DFT results

crystal	symmetry	theory	calculated band gap [eV]
monoclinic Na$_{5}$AlS$_{4}$	P2$_{1}$/m	DFT (r2SCAN)	3.38